Calculated properties

Sn₃Se₃S, neutral tin antisite on the selenium site (Sn(Se)) (2-fold site) in a sheet, 28 atoms/cell / DFT-r2SCAN (remark: doubtful) / electron affinity: 4.35 eV
tetragonal Mn₃Fe₂Pd₂Ni₃ [P4mm, No. 99] / DFT-PBEsol / density of states within about 0.4 eV of the Fermi level: 0.878 states/eV per atom / spin polarisation near the Fermi level: -29.29 % / shear modulus (Hill average): 75.96 GPa / Young's modulus (Hill average): 200.3 GPa / elastic constant C11: 297.4 GPa / elastic constant C12: 76.25 GPa
monoclinic ordered Sn₀.₃₇₅Ge₀.₅₆₂₅Si₀.₀₆₂₅ [Cm, No. 8], neutral vacancy on the tin sublattice (V(Sn)) (site 1 of 6), 32-site supercell, all Δμ = 0 relative to the elemental phases / DFT-HSE06 (remark: doubtful: it includes the strain energy of another functional's geometry) / formation energy: 1.60 eV
Li2PbF6 [P-31m] / PET-MAD-S 1.6 (machine-learned potential) / formation energy: -2.65 eV/atom
tetragonal Zr₂NbAg [P4/mmm, No. 123] / DFT-r2SCAN / volume: 20.3 Å³/atom
tetragonal Ni₂AuSn [I4/mmm, No. 139], (101)-oriented surface, 4.4 Å thick film / DFT-PBEsol (remark: doubtful) / density of states within about 0.2 eV of the Fermi level: 0.673 states/eV per atom
TaSn3S6Se2, neutral S vacancy (site 3 of 6) in a sheet, 36-atom cell / DFT-PBEsol / work function: 5.02 eV
hexagonal MoVS₃Te [P-6m2, No. 187], rhenium-for-molybdenum substitution (Re(Mo)) (next to 6 S), substituted fraction x = 1/6 / PBEsol+DMFT / largest lasting moment of a d shell in the paramagnet: 0.529 μB / largest instantaneous moment of a d shell: 1.843 μB
AgBS₂, film, in (001) orientation,, film thickness ~9 Å, plane indexed on the ordered lattice, Se replacing the outermost S atoms / HSE12 / electron affinity: 3.78 eV
SrIr2In2 [P4/nmm] / DFT-HSE06 / density of states within about 0.2 eV of the Fermi level: 0.334 states/eV per atom
triclinic KGeTe₃ [P-1, No. 2] / DFT (LDA) / mean electron effective mass: 0.58 m_e
monoclinic TaTe₃ [P2₁/m, No. 11], nanosheet, 2-layer slab / DFT (LDA) / cleavage energy: 0.40 J/m2